Simulation summary

Task: estimate the HSE06 result for the CsAlH₂ (1 0 0) surface in Cmcm (11.9 Å film).
Answer: specific surface energy 0.3 J/m²

Q: What does PBEsol give for the (010) surface of Y5SiSe5 in C2/m (8.5 Å film)?
A: The specific surface energy is 0.6 J/m².

Task: estimate the LDA result for the Ni₄InSn₆ (1 0 0) surface in I4̄2m (10.1 Å film) (remark: doubtful: it includes the strain energy of another functional's geometry).
Answer: specific surface energy 0.9 J/m²

Task: estimate the r2SCAN+rVV10 result for the (110) surface of FrRbMnF6 in F-43m (9.4 Å film) (remark: doubtful: it includes the strain energy of another functional's geometry).
Answer: specific surface energy 0.2 J/m²

Task: estimate the r2SCAN+SOC result for the Ti₂MoSb (1 1 0) surface in P4/mmm (4.8 Å film).
Answer: specific surface energy 1.2 J/m²

Q: What does PBEsol give for the CaScCu₂Ga₂ (112̄0) surface in P3̄m1 (6.4 Å film)?
A: The specific surface energy is 1.5 J/m².

Q: What does MS0 give for the Hf₂NiP (0 1 0) surface in P2₁/m (7.1 Å film) (remark: doubtful: it includes the strain energy of another functional's geometry)?
A: The specific surface energy is 2.3 J/m².

Task: estimate the r2SCAN result for the Mg₂NiO₃ (112̄0) surface in P3̄m1 (8.9 Å film).
Answer: specific surface energy 2.4 J/m²